Simulation summary

Calculations on Mn2Rh3Ge (P-3m1, #164) with BEEF-vdW yield a magnetic moment of 1.5 μB/atom.
Calculations on a sheet of CuSO4 (P21/m) (1 layer) with r2SCAN+D3(BJ) (remark: not the ground state) yield a magnetic moment of 0.2 μB/atom.
With mBEEF, we obtain for the (010) HfTiNiSi3 surface (Amm2, #38) (3.7 Å film) a magnetic moment of 0.4 μB/atom.
With LDA, we obtain for Np2NSb (R-3m) a magnetic moment of 1.8 μB/atom.
With PBEsol, we obtain for the (11-20) CrTiSiN surface (R3m, #160) (4.3 Å film) a magnetic moment of 0.1 μB/atom.
Calculations on Ir2Co8NiPt (C2) with r2SCAN yield a magnetic moment of 1.4 μB/atom.
Calculations on the (001) Mn6Co5Pt surface (Immm, #71) (18.2 Å film) with r2SCAN yield a magnetic moment of 2.3 μB/atom.
With vdW-DF-cx, we obtain for In2V2O7 (C2/m, #12) a magnetic moment of 0.2 μB/atom.
Calculations on the (100) MnAuAg surface (I4mm, #107) (8.3 Å film) with PBEsol yield a magnetic moment of 1.4 μB/atom.
With PBEsol, we obtain for the (101) BaMn2Ge2 surface (I4/mmm, #139) (3.8 Å film) a magnetic moment of 1.2 μB/atom.
Calculations on Mg3Ni2O6 (I4/mmm, #139) with BEEF-vdW yield a magnetic moment of 0.2 μB/atom.
With LDA, we obtain for Ni3Co4Al (P4/mmm, #123) a magnetic moment of 0.9 μB/atom.
With LDA, we obtain for RuFeIr3 (C2/m, #12) a magnetic moment of 0.4 μB/atom.
Calculations on the (10-10) Mn2Ga2Ge surface (P-3m1, #164) (10.6 Å film) with PBEsol yield a magnetic moment of 0.9 μB/atom.
With LDA, we obtain for the (010) surface of CaMnF6 (C2/m) (5.7 Å film) a magnetic moment of 0.4 μB/atom.
Calculations on the (100) Ta2VO6 surface (P42/mnm, #136) (4.8 Å film) with r2SCAN (remark: not the ground state) yield a magnetic moment of 0.3 μB/atom.